Simulation summary

ordered Ta5Ge2.5Si0.5 [Fmm2] was studied in MACE-MPA-0 (machine-learned potential), where its ΔH_f equals -0.41 eV/atom.

Within PBE+U, TlNiPO4 [C2/c] is found to have a ΔH_f of -2.02 eV/atom.

Ni4CoSi10 [R-3m] was studied in BLYP (remark: doubtful: it includes the strain energy of another functional's geometry), where its ΔH_f equals -0.09 eV/atom.

AlYO3 [P3m1] was studied in MS2, where its ΔH_f equals -3.19 eV/atom. In experiments on AlYO3 (perovskite, Pnma), the formation enthalpy is -1813.4 kJ/mol (298 K).

Ge3As4 [P31c] was studied in DFT-PBEsol, where its ΔH_f equals 0.13 eV/atom.

Rb3Cl2Br [P-3m1] was studied in DFT-PBE, where its ΔH_f equals -1.86 eV/atom.

ordered Hf0.5Ti0.5WO5 [Pmm2] was studied in DFT-PBE (remark: doubtful: it includes the strain energy of another functional's geometry), where its ΔH_f equals -2.58 eV/atom.

ordered InP0.8As0.2 [I-4m2] was studied in DFT-PBE, where its ΔH_f equals -0.23 eV/atom.

Pt3NaB [P6/mmm] was studied in DFT-r2SCAN, where its ΔH_f equals -0.51 eV/atom.

V3HfO8 [C222] was studied in DFT-PBEsol, where its ΔH_f equals -2.68 eV/atom.

Within PET-OMat-S (machine-learned potential), Ga3In4P7 [R3m] is found to have a ΔH_f of -0.28 eV/atom.

PbCaZrTiO6 [F-43m] was studied in DFT-PBE, where its ΔH_f equals -2.71 eV/atom.

Within DFT-r2SCAN, HgCs2S2 [Pbam] (remark: doubtful: it includes the strain energy of another functional's geometry) is found to have a ΔH_f of -1.05 eV/atom.

Within SevenNet-l3i5 (machine-learned potential), Au6GaAlF12 [R-3m] (remark: doubtful: it relaxed to a cell whose proportions differ from the given one's by over 8%) is found to have a ΔH_f of -1.40 eV/atom.

aluminium phosphide [R-3m] was studied in DFT-PBE, where its ΔH_f equals -0.35 eV/atom. Experimentally, AlP (F-43m) has a formation enthalpy of -39.8 kcal/mol (298 K).

Within PET-MAD-S 1.6 (machine-learned potential), Sc5GaN6 [Amm2] is found to have a ΔH_f of -1.80 eV/atom.